Simulation summary

DFT-r2SCAN predicts that Ag_i migration in 4H-SiC (path: the lowest for long-range travel within one plane, charge +1) (remark: a rival form or path lies close; not checked against measurements) has a lowest eigenvalue of the saddle-point elastic dipole tensor relative to the orientation-averaged ground state (positive for lattice expansion) of -4.2 eV, a ΔP2 (ΔP1 ≤ ΔP2 ≤ ΔP3), principal values of the saddle-point elastic dipole minus the orientation-averaged ground-state dipole, positive = expansive of -0.4 eV and a ΔP_max, largest principal elastic dipole of the transition state after subtracting the orientation-averaged ground-state dipole (positive for dilatation of the crystal) of 11.2 eV.
DFT-HSE06 gives N_i migration in corundum (Al2O3) (path: the lowest for long-range travel, charge +3) (remark: depends on the cell's size; not checked against measurements) a lowest eigenvalue of the saddle-point elastic dipole tensor relative to the orientation-averaged ground state (positive for lattice expansion) of -8.6 eV, a ΔP2 (ΔP1 ≤ ΔP2 ≤ ΔP3), principal values of the saddle-point elastic dipole minus the orientation-averaged ground-state dipole, positive = expansive of 7.8 eV and a ΔP_max, largest principal elastic dipole of the transition state after subtracting the orientation-averaged ground-state dipole (positive for dilatation of the crystal) of 26.7 eV.